Q: What does transition-state theory on rev-vdW-DF2//r²SCAN+rVV10 give for the reaction [C4H9N]H* + Ru(EtCp)2 → [C4H9N]Ru(EtCp)* + EtCpH (Ru(EtCp)2 = bis(ethylcyclopentadienyl)ruthenium) at a full inhibitor layer of butylamine (bound by BuNH2 → C4H10N* + ½ H2; 5.6 per nm²) on bare TiN(100) surface (10 Pa gas pressure, 1.78 nm² cell) (remark: not checked against measurements; a structure isn't fully relaxed; from a constrained structure, not a true saddle; its electronic state is in doubt; with estimated vibrations)?
A: The log10 of the rate constant of the reaction from the adsorbed state in s⁻¹ (250 °C) is -57.6.

Task: estimate the transition-state theory on optB88-vdW//r²SCAN+rVV10 result for the reaction [C2H5O]* + Ru(chd)(CO)3 → [C2H5O]Ru(chd)(CO)2* + CO (Ru(chd)(CO)3 = tricarbonyl(1,3-cyclohexadiene)ruthenium) at a full inhibitor layer of ethanol (bound by EtOH → C2H5O* + ½ H2; 5.7 per nm²), less one molecule per cell, on Ru (0001), bare (10 Pa gas pressure, 1.57 nm² cell) (remark: not checked against measurements; from a constrained structure, not a true saddle; the top may be a constrained point on the way into the layer; with estimated vibrations).
Answer: log10 of the rate constant of the reaction from the adsorbed state in s⁻¹ (250 °C) 1.7

Task: estimate the transition-state theory on rev-vdW-DF2//r²SCAN+rVV10 result for the reaction O-[C3H9Si]* + Ru(EtCp)2 → O-Ru(EtCp)* + [C3H9Si]EtCp (Ru(EtCp)2 = bis(ethylcyclopentadienyl)ruthenium) at a full inhibitor layer of (dimethylamino)trimethylsilane (bound by SiMe3(NMe2) + H* → SiC3H9* + C2H7N; 2.7 per nm²) on OH-terminated amorphous Al$_{2}$O$_{3}$ (7.2 OH nm⁻²) (10 Pa gas pressure, 1.11 nm² cell) (remark: not checked against measurements; a higher saddle may lie on the way; from a constrained structure, not a true saddle; one patch of a glass that a learned potential made; the slab has a lower form; with estimated vibrations).
Answer: log10 of the rate constant of the reaction from the adsorbed state in s⁻¹ (250 °C) -29.0

Q: What does transition-state theory on optB88-vdW//r²SCAN+rVV10 give for the reaction O-H* + HfCp(OMe)3 → O-Hf(OMe)3* + CpH (HfCp(OMe)3 = (cyclopentadienyl)trimethoxohafnium) on OH-terminated amorphous SiO$_{2}$ (4.1 OH nm⁻²) (10 Pa gas pressure, 1.45 nm² cell) (remark: r2SCAN+rVV10 missed its lab check on sticking probabilities; one patch of a glass that a learned potential made; the adsorbed and transition states count from slightly different forms of the surface; the reference surface relaxed to a lower form; the slab has a lower form; with estimated vibrations)?
A: The log10 of the rate constant of the reaction from the adsorbed state in s⁻¹ (250 °C) is 1.0.